DFT results

Task: estimate the harmonic transition-state theory on optB88-vdW//rev-vdW-DF2 result for the reaction Al(CH3CH(CH2)CH3)3* + CuCl* → Al(CH3CH(CH2)CH3)3Cl* + Cu* on Al-terminated θ-CuAl2(001) (remark: the same calculation in rev-vdW-DF2 missed its lab check on barriers; the surface itself rearranges; only an estimate, as no saddle converged; further bonds break past the saddle).
Answer: lg(k_rev/s⁻¹) at 300 °C, site-normalised, unit coverages 1.5

Task: estimate the rev-vdW-DF2//r2SCAN+rVV10 result for the reaction HfCp2Cl2 → Hf(C5H5)2Cl* + Cl* (HfCp2Cl2 = dichlorobis(cyclopentadienyl)hafnium) at a full inhibitor layer of acetic acid (bound by AcOH → C2H3O2* + ½ H2; 7.6 per nm²), less one molecule per cell, on bare Ru(0001) (1.57 nm² cell) (remark: not checked against measurements; a product has no bond to the surface, and might desorb).
Answer: ΔE_r for forming the adsorbed products from the non-interacting reactants 0.08 eV

Q: What does r2SCAN ΔSCF on r2SCAN+rVV10 geometries give for a Si atom (in C2H9N2Si; bonded to N and 2 C, and to O of the surface) of the adsorbed product of the step O-SiMe2(NMe2)* + N2H4 → O-SiMe2(NHNH2)* + HNMe2 (earlier: SiMe2(NMe2)2 binds at O-H and loses NMe2 as HNMe2) on (101)-oriented α-cristobalite SiO2 with a single-silanol surface concentration of 4.9 × 10¹⁴ cm⁻² (areal coverage of 0.61 per square nanometer) (remark: its lab check passed, but had no case like this; the product may have lower forms)?
A: The silicon 2p3/2 ionisation energy referred to the adsorbate-free surface's vacuum level after calibration against a single measured line is 106.95 eV, the Si 2p3/2 core-level shift with respect to the substrate line is -1.70 eV, the initial-state part of BE(Si 2p3/2) − BE(substrate Si 2p3/2) is -1.49 eV and the Si 2p3/2 core-level shift from the substrate line (final-state part only) is -0.21 eV.

Task: estimate the binary-encounter-Bethe (BEB) theory on Hartree-Fock orbitals with an ωB97M-V threshold result for gaseous TaS2 (name: tantalum disulfide) (remark: not checked against measurements; Hartree-Fock's electronic state may differ from DFT's).
Answer: total EI cross section (10 eV) 0.307 Å², total EI cross section (12 eV) 1.62 Å², total EI cross section (15 eV) 4.31 Å², total EI cross section (20 eV) 7.61 Å², total EI cross section (30 eV) 11.2 Å² and total EI cross section (50 eV) 13.1 Å²

Task: estimate the RPBE//rev-vdW-DF2 result for CoCp(CO)2 adsorbed on Al/Co-terminated CoAl(110) (remark: the same calculation in rev-vdW-DF2 missed its lab check on binding energies; the program warned about an electronic state).
Answer: adsorption Gibbs free energy ΔG_ads(T, p) at T = 200 °C and p = 10 Pa, harmonic approximation 0.17 eV, adsorption Gibbs free energy ΔG_ads(T, p) at T = 300 °C and p = 10 Pa, harmonic approximation 0.46 eV and adsorption Gibbs free energy ΔG_ads(T, p) at T = 400 °C and p = 10 Pa, harmonic approximation 0.75 eV

Task: estimate the r2SCAN ΔSCF on r2SCAN+rVV10 geometries result for an O atom (in O2; bonded to O, and to 2 Ir of the surface) of reacted O3 (split into O2 (on Ir) and O (on Ir)) on bare Ir(111) (coverage 0.98 per nm²) (remark: other products may be lower).
Answer: Fermi-referenced O 1s XPS binding energy calibrated to a single measured peak 531.25 eV

Q: What does r2SCAN meta-GGA give for an O atom (bonded to 1 In and 2 Ga; 2.95 Å from the defect) at an O vacancy holding one H (charge +1; as H on metal; the missing O was bonded to 1 In, 1 Ga and 1 Zn; nearest metals Ga at 2.0 Å, Zn at 2.0 Å, In at 2.2 Å, In at 3.2 Å and In at 3.3 Å) in amorphous indium gallium zinc oxide with an atomic ratio of In:Ga:Zn = 4:2:3 (remark: such values missed their lab check; a learned potential made the glass; includes a lasting rearrangement of the glass)?
A: The nuclear quadrupole coupling constant C_Q of ¹⁷O is 4.75 MHz and the electric-field-gradient (EFG) asymmetry η is 0.59.

Task: estimate the ωB97M-V//ωB97X-D3(BJ) result for the gas-phase dissociation SiCl2(NH3)⁻ (in loosely held pieces) → SiCl(NH3)⁻ (as loosely held pieces) + Cl (remark: not checked against measurements).
Answer: energy of dissociation at 0 K 4.54 eV

Task: estimate the r2SCAN meta-GGA result for H_O (one H on an O site) in amorphous In-Ga-Zn oxide with In:Ga:Zn = 2:1:2 (per-site values, averaged) (remark: a learned potential made the glass; not checked against measurements; in r2SCAN it would probably ionise first at some sites).
Answer: lowest single-hop barrier from metal-bound H to hydroxyl, charge state +1 1.23 eV

Task: estimate the r2SCAN-D4//ωB97X-D3(BJ) result for the gas-phase dissociative ionization e⁻ + GaMe2(O2CH) → GaMe(O2CH) + CH3⁺ + 2 e⁻ (remark: not checked against measurements).
Answer: thermochemical threshold at 0 K 13.23 eV

Q: What does DD-RSH-CAM give for the chlorine interstitial in ordered GeSe0.75S0.25 (P-1) (chemically ordered alloy)?
A: The nearest-neighbor Cl-Ge distance (charge state +1) is 2.13 angstrom and the nearest-neighbor Cl-Ge distance (charge state -1) is 2.25 angstrom.

Q: What does r2SCAN+rVV10 give for the etch step HF(g) → F (on 1 Si) + H (on 1 N) (HF splitting its H-F bond, starting over Si and N) on bare β-Si3N4(0001) (1.50 nm² cell) (remark: not checked against measurements; no saddle was found; the surface is metastable, as it has a lower form)?
A: The activation barrier relative to the initial state is 0.00 eV.

Q: What does r2SCAN-D4//PBE0-D3(BJ) give for the gas-phase reaction SnH3(nPr) → SnH2 + C3H8 (remark: not checked against measurements)?
A: The enthalpy of activation at 298 K (one step) is 200.7 kJ/mol.

Q: What does DFT (PBEsol) give for the band of the symmetric O-H stretch of hydrogen-bonded OH2 bonded to Zn (4 modes per cell) on hydroxylated wz-ZnO(10-10) (surface densities in nm⁻²: terminal OH 3.0, bridging OH 3.0, H2O 3.0) (simulation cell of 1.3 nm²) (remark: such values missed their lab check in r2SCAN+rVV10)?
A: The intensity-weighted average harmonic wavenumber is 2778 cm^-1.

Q: What does optB88-vdW//r2SCAN+rVV10 give for the reaction SiH2(NEt2)2 → SiH(NEt2)2* + H* (SiH2(NEt2)2 = bis(diethylamino)silane) at a full inhibitor layer of (dimethylamino)trimethylsilane (bound by SiMe3(NMe2) → SiC5H14N* + ½ H2; 2.0 per nm²), less one molecule per cell, on clean W(110) (supercell area of 1.48 nm²) (remark: not checked against measurements)?
A: The saddle-point energy relative to the isolated reactants is -3.21 eV, the transition-state energy relative to the adsorbed state is 0.02 eV, the ΔE_TS, inhibited minus uninhibited surface, each at its best site is 0.08 eV and the ΔE_r for forming the adsorbed products from the non-interacting reactants is -3.44 eV.

Task: estimate the r2SCAN meta-GGA result for an O atom (neighbours Ga at 1.83 Å (which has 4 O), Zn at 1.94 Å (4 O), Zn at 2.02 Å (4 O); 3.4 Å from the defect) at an O vacancy (charge 0; the missing O was bonded to 1 Ga and 3 Zn; nearest metals Ga at 1.6 Å, Zn at 1.8 Å, Zn at 2.5 Å, Zn at 2.7 Å and Ga at 3.6 Å) in amorphous Ga-Zn oxide (Ga:Zn = 1:1) (remark: such values missed their lab check; a learned potential made the glass).
Answer: nuclear quadrupole coupling constant C_Q of ¹⁷O 3.74 MHz and electric-field-gradient (EFG) asymmetry η 0.57

Q: What does r2SCAN+rVV10//rev-vdW-DF2 give for Mo(NH3)Cl5_ads → MoCl5_ads + NH3_ads on Mo2N(001) (β phase, Mo/N surface termination) (remark: the same calculation in rev-vdW-DF2 missed its lab check; may include the slab's own magnetism; only an estimate, as no saddle converged)?
A: The E_a from the adsorbed reactant is 0.78 eV.

Task: estimate the ωB97M-V/C-PCM//B3LYP-D4 result for aqueous-phase scission of the germanium–silicon bond in Ge(OH)2F-SiH3 (a molecular model for SiGe) by the F⁻ ion (with 3 extra explicit water molecules and 1 M etchant, via an associative route) (remark: this method missed its lab check; in ωB97M-V/SMD it lies below a neighboring minimum, so is no barrier from that side).
Answer: G(TS1) − G(separated reactants) for Ge–F formation at 25 °C 1.9 kJ/mol and ΔG(TS3, H transfer) vs. separated reactants at 25 °C 136.4 kJ/mol

Task: estimate the ωB97M-V/SMD//B3LYP-D4 result for the aqueous cleavage of the Sn-O bond of Sn(OH)3-OZn(OH)(H2O)2 (a cluster model of an oxide of In, Ga, Zn or Sn, such as IGZO or ITO) by F⁻ (3 additional explicit water molecules, 1 M etchant, pathway in which the metal first binds the incoming group) (remark: this method missed its lab check; the metal has fewer neighbors than in many solids, so may react far more easily than its film; the metal may hold too few waters; ωB97M-V's barriers on metals are below measured ones; forms with a further bridge, which can be much lower, were left out).
Answer: gas-phase electronic contribution to ΔG‡ at 25 °C 52.3 kJ/mol, continuum solvation component of the Gibbs free energy barrier at 25 °C 10.9 kJ/mol, zero-point component ΔE_ZPE of the Gibbs activation energy at 25 °C -4.2 kJ/mol, ΔH‡_thermal (25 °C, excl. ZPE) 0.4 kJ/mol and entropy correction (-TΔS) to the Gibbs activation energy at 25 °C -2.8 kJ/mol

Task: estimate the r2SCAN ΔSCF on HSE06 geometries result for the mean line of the regular Si atoms inside the amorphous SiO2 in a stack of polar-oriented GaN with SiO2 overlayers (remark: one small model of the interface).
Answer: Si 2p core-level binding energy with respect to the valence band maximum of GaN, calibrated against one experimental line 101.21 eV

Task: estimate the r2SCAN meta-GGA result for an In atom (with a share of the trapped electrons; neighbours O at 2.21, 2.25, 2.30, 2.39 and 2.42 Å; nearest metal In at 2.87 Å; 2.76 Å from the defect) at interstitial H (charge -1; as a hydroxyl; nearest metals Ga at 2.3 Å, Zn at 2.6 Å, In at 2.8 Å, In at 2.8 Å and Zn at 2.9 Å) in amorphous InGaZnO4 of low density (5.53 g/cm³) (remark: a learned potential made the glass; it may ionize in a larger cell; metals trap two of the electrons, and in HSE06 such forms are almost never as stable as charge +1; includes a lasting rearrangement of the glass).
Answer: sphere-projected s population difference for the same atom (defective minus defect-free) 0.14

Task: estimate the LDA on r2SCAN+rVV10 geometries result for a (0001) slab in vacuum with 7 cation layers cleaved from bulk wurtzite AlN (space group P6_3mc) (3 H⁺ on the negative surface balanced by as many OH⁻ on the positive surface, adsorbed in a 33 Å² (2×2) cell) (remark: not checked against measurements).
Answer: surface energy γ (mean of both faces, relative to the crystal and free H2O at 0 K) -0.22 J/m^2, energy relative to bulk wurtzite (P63mc) and isolated H2O at 0 K -32.8 meV per cation and E(products) − E(reactants) per pair of charges put on the faces when the bare slab takes up H2O -5.514 eV

Task: estimate the PBE0-D3(BJ)/SMD//B3LYP-D4 with no outer waters and a literature proton hydration energy result for the reaction [CrO2(OH)2](aq) ⇌ [CrO3(OH)]⁻(aq) + H⁺(aq) (remark: the same calculation in ωB97M-V/SMD missed its lab check; the method's mean absolute error on like measurements is 4.1 log units).
Answer: pK_a at 25 °C -2.7

Q: What does r2SCAN-D4/SMD//B3LYP-D4 give for the reaction of Ti(OH)3(OTi(OH)3) with NH3 in water to yield Ti(OH)3(NH2) and Ti(OH)4 (pure water as a continuum only, non-dissociated solutes at 1 mol/L) (remark: checked against only a few measurements)?
A: The reaction free energy at 25 °C is 32.3 kJ/mol.

Task: estimate the transition-state theory on HSE06-D3(BJ)//r2SCAN+rVV10 result for Mo(CO)6 adsorbed on Si(100)-(2×1) surface with one OH and one H per dimer and all OH groups aligned on one side of the row (supercell area of 1.18 nm²) (remark: not checked against measurements).
Answer: lg(k_des/s⁻¹), molecular desorption, T = 150 °C 11.4 and lg(k_des/s⁻¹), molecular desorption, T = 250 °C 12.5

Q: What does r2SCAN-D4//ωB97X-D3(BJ) give for the gas-phase dissociative ionization e⁻ + Ru(allyl)Br(CO)3 → Ru(allyl)(CO)3⁺ + Br + 2 e⁻ (remark: not checked against measurements)?
A: The thermochemical threshold at 0 K is 9.86 eV.

Task: estimate the RPBE//rev-vdW-DF2 result for CH3CHCH3_ads → CH3CCH3_ads + H_ads on silicon-terminated NiSi2(111) (remark: not checked against measurements).
Answer: energy of reaction with all species adsorbed separately 1.24 eV

Q: What does r2SCAN+rVV10 give for Mg-doped polar orthorhombic HfO2 (Pca2₁) with Mg on 9.38% of cation sites and charge-compensating vacancies on 4.69% of O sites (zero pressure, one Hf29Mg3O61 SQS)?
A: The effective coordination number of Mg is 5.2, the average first-shell bond length of Mg is 2.089 angstrom, the effective coordination number of Hf is 6.5, the average first-shell bond length of Hf is 2.120 angstrom, the effective coordination number of O is 3.4 and the average first-shell bond length of O is 2.118 angstrom.

Task: estimate the HSE06 hybrid DFT result for normal Al-O bond near the interface of a-HfO2 on a-Al2O3 (0.3 Å into the amorphous Al2O3 from interface 2, total charge 0, reaction: among the atoms of Al-O + H2, a step that breaks H-H and forms Hf-H, Hf-H and O-H) (remark: one path at one site in one model; a more direct path may be much lower; not checked against measurements).
Answer: activation energy of the forward reaction 1.37 eV and reverse reaction barrier 0.53 eV

Q: What does HSE06 ΔSCF on r2SCAN+rVV10 geometries give for a surface Al atom (bonded to H and 3 O; level with the adsorbate-free surface's top heavy atom) beside reacted SiH4 (split into SiH3 (on O) and H (on Al)) on clean amorphous Al2O3 surface (areal coverage of 0.90 per square nanometer) (remark: its lab check passed, but had no case like this; one small patch, and a learned potential made the glass; its calibration, in a metal, may not carry over; other products may be lower)?
A: The aluminum 2p3/2 ionisation energy referred to the adsorbate-free surface's vacuum level after calibration against a single measured line is 79.24 eV.

Q: What does r2SCAN ΔSCF give for a Zn atom (neighbours O at 1.90, 2.00, 2.03 and 2.07 Å; nearest metal In at 2.90 Å) in amorphous In-Zn-O with In:Zn = 1:1 (undefected host, quenched structure no. 4) (remark: not checked against measurements; a learned potential made the glass)?
A: The ΔBE(Zn 2p) relative to the Zn mean in the defect-free film is 0.17 eV.

Task: estimate the binary-encounter-Bethe (BEB) theory on Hartree-Fock orbitals with an ωB97M-V threshold result for gaseous TiF3(OH) (name: trifluoro(hydroxo)titanium) (remark: not checked against measurements; Hartree-Fock's electronic state may differ from DFT's).
Answer: total EI cross section (15 eV) 0.0870 Å², total EI cross section (20 eV) 0.725 Å², total EI cross section (30 eV) 2.93 Å², total EI cross section (50 eV) 5.34 Å², total EI cross section (70 eV) 6.44 Å² and total EI cross section (100 eV) 7.03 Å²